Calculated properties

a free-standing (-101) film of 8 cation layers cut from monoclinic (P21/c) HfO2 (with 1 × (O replaced by 2 Cl) on each face per 35 Å² cell) was studied in one-shot HSE06 on r²SCAN+rVV10 orbitals and geometries (remark: not checked against measurements; the k-mesh can miss a band edge), where its E_vac − E_CBM(bulk) averaged over both faces equals 3.97 eV.